[DFT (LDA)] TlInB2O6 (space group R-3): volume = 11 A^3/atom
[DFT-PBEsol] Ba2MgSeO6 (space group Fm-3m), ε_biax = +1.2% in the (001) plane: median of the optical transition energies = 8.908 eV, ΔE vs. the undeformed cell = 2.033 meV/atom, mean in-plane stress σ∥ (positive = tensile) = 2.371 GPa
[SCAN] RuO4 (space group C2/c): calculated minimum direct energy gap = 2.933 eV
[DD-r2SCANH+SOC] CGa4Br6O (space group R3m), 1 GPa: calculated bandgap = 3.8 eV
[DFT-PBEsol] Fe4IrAl5 (space group P4/mmm), ε_biax = +1.6% in the (001) plane (remark: doubtful): shortest center-to-vertex distance in the Al coordination polyhedron = 2.484 Å
[HSE06+BSE] MgTe (space group Fm-3m): median of the optical transition energies = 4.270 eV
[MACE-MPA-0 (machine-learned potential)] Ir5Ni3 (space group I-4m2): volume = 13 A^3/atom
[DFT-r2SCAN] SnZrO3 (space group Amm2): electron band mass = 0.37 m₀
[DFT (LDA)] FeMn3Ni3 (space group R3m), +1.6% uniaxial strain along [0001], other dimensions held: average DOS within approximately ±0.2 eV of the Fermi level = 1.547 states/eV per atom
[optPBE-vdW] WCrNi (space group Imma), +1% biaxial strain in the (010) plane: calculated bandgap = 0.0 eV
[SCAN] MgCdZn2O4 (space group R3m), ε_biax = +3% in the (11-20) plane: electron band mass = 0.19 m₀
[r2SCAN+rVV10] C4H12Br4FeP (space group F-43m), -1% biaxial strain in the (001) plane: net magnetization = 0.2 Bohr magnetons per atom
[AM05] V2PdCu (space group P4/mmm): formation energy = -0.1 eV per atom
[evGW0@r2SCAN] Zr2N2O (space group I4/mmm), +3% equibiaxial strain in (100), other strain components zero: calculated minimum direct energy gap = 3.122 eV
[DFT-HSE06] NiRuF6 (space group P312), -3% uniaxial strain along [1-100], other dimensions held: maximum local spin moment = 1.798 μB
[DFT-PBEsol] Mn2CuNiSe4 (space group P-42m): net magnetization = 0.9 Bohr magnetons per atom
[vdW-DF-cx] InGeS3 (space group C2/m) (remark: doubtful): hole effective mass (harmonic mean over directions) = 0.813 m₀
[MACE-MPA-0 (machine-learned potential)] YNbSe4 (space group C2/c): bulk modulus = 48 GPa
[DFT-r2SCAN] Nb4V2Mo3 (space group P-3m1), +2% biaxial strain in the (0001) plane, other dimensions held: average DOS within approximately ±0.2 eV of the Fermi level = 1.070 states/eV per atom, mean in-plane stress σ∥ (positive = tensile) = 7.924 GPa
[TM] YCr2AlO6 (space group R3), ordered R3 structure with 12% unlike-atom pairs (remark: not the ground state): maximum local spin moment = 2.836 μB
[EAM (force field)] Fe5Pt4Ni (space group Pmmm): shear modulus (VRH average) = 47.32 GPa, Hill-averaged Young's modulus = 131.0 GPa, Hill-averaged Poisson ratio = 0.384, longitudinal wave velocity of the polycrystalline aggregate = 4.113 km/s, S-wave velocity of the polycrystalline material = 1.782 km/s, elastic-constant Debye temperature TD = 258.5 K
[DFT-r2SCAN] KRb2Ag3O6 (space group C2/m): volume = 17 A^3/atom
[DFT-PBEsol] HgZnSe2 (space group Pmc21): volume = 25 A^3/atom
[GFN1-xTB (tight binding)] TaW7 (space group C2/m), +0.8% strain applied along the [100] axis: ΔE vs. the undeformed cell = 1.638 meV/atom, σ_uniaxial (tensile > 0) = 3.901 GPa